DFT results

[PBEsol] cubic IrBaRbH₆ (F-43m, cubic): net magnetic moment μ = 0.00 μB/atom
[r2SCAN] orthorhombic Mo₃Sc₂Si₄ (Pnma, orthorhombic): net magnetic moment μ = 0.00 μB/atom
[r2SCAN] NaIrPbH6 (P3m1): mean atomic volume = 11.8 Å³/atom
[r²SCAN, of the electrons alone, at long wavelengths] orthorhombic Bi₃CsSe₅ (Pnma, orthorhombic): birefringence δ = 0.581, index of refraction = 3.265
[PBEsol, at 300 K with vibrations] Ni₃Mg₂Si Laves phase: vibrationally corrected PBEsol equilibrium volume at 300 K = 13.04 Å³/atom
[r2SCAN] tetragonal Co₂LuSi₂ (I4/mmm, tetragonal): spectral width of the hyperbolic region = 0.00 eV, CIELAB chroma C*ab = 8, color coordinate L* = 73, color coordinate a* = 5, b* (yellowness/blueness) = 6, lowest principal plasma energy = 3.57 eV
[r2SCAN] AlRhO3 (P63/mmc): density = 5.98 g/cc, energy above the lowest-energy combination of other phases = 20 meV/atom, cohesive energy (E_coh) = 5.59 eV/atom
[r2SCAN] tetragonal MgIn₂S₄ (magnesium indium sulfide) (I-4, tetragonal): formation enthalpy = -1.01 eV/atom
[r²SCAN+D4] VSbO4 (P21/m): net magnetic moment μ = 0.00 μB/atom
[r²SCAN+rVV10] rhombohedral CsSnCl₃ (cesium tin chloride) (R3m, rhombohedral): ε(0) = 30.7
[r2SCAN] tetragonal TaO(PO₄) (tantalum oxyphosphate) (P-4m2, tetragonal): net magnetic moment μ = 0.00 μB/atom
[HSE06] tetragonal YAgS₂ (I4₁md, tetragonal): calculated minimum direct band gap = 3.15 eV
[r²SCAN, of the electrons alone, at long wavelengths] rhombohedral Mg₂CaTeO₆ (R3, rhombohedral): index of refraction = 1.820, birefringence δ = 0.021
[rev-vdW-DF2] monoclinic Se₂S (C2, monoclinic): net magnetic moment μ = 0.00 μB/atom
[rev-vdW-DF2] Bi3Ir2I3 (R32): net magnetic moment μ = 0.00 μB/atom
[r2SCAN] monoclinic V₂RhAlO₈ (Cm, monoclinic): net magnetic moment μ = 0.00 μB/atom
[r2SCAN] rhombohedral Au₂PdLi₂ (R-3m, rhombohedral): mean atomic volume = 15.2 Å³/atom
[PET-MAD, anharmonic (SCPH), static frequency at 300 K, on a structure that the potential relaxed and DFT didn't] monoclinic AuAgO₂ (P2₁/c, monoclinic), temperature: 300: static-limit frequency of the softest q = 0 optical phonon at 300 K from SCPH with a machine-learned force field = 36 1/cm
[r2SCAN] hexagonal AlAuHf (P-62m, hexagonal): net magnetic moment μ = 0.00 μB/atom
[PBEsol, with HSE06's band energies] cubic BiAuBa₂ (Fm-3m, cubic), carriers: holes: μp along the axis of maximum hole mobility, from full matrix elements = 330 cm²/Vs, μW for holes = 250 cm²/Vs, hole transport relaxation time τh = 38 fs, magnitude of the Seebeck coefficient at a hole concentration of 10¹⁸ cm⁻³ in that model = 440 μV K⁻¹, ρ_acoustic/ρ_total for holes = 5 %, valence-band DOS mass m*_DOS based on HSE06 band energies = 0.83 m_e
[r²SCAN+rVV10] orthorhombic NaZnMoO₅H (P2₁2₁2₁, orthorhombic): formation enthalpy = -1.92 eV/atom
[r2SCAN] orthorhombic GaBaSbO (Pmn2₁, orthorhombic): density = 5.49 g/cc, energy above the lowest-energy combination of other phases = 9 meV/atom, cohesive energy (E_coh) = 4.22 eV/atom
[linear response in r²SCAN] RaAu2 (P6/mmm): r2SCAN electron-phonon coupling strength = 0.26
[r2SCAN] orthorhombic GaZnZr (Cmmm, orthorhombic): net magnetic moment μ = 0.00 μB/atom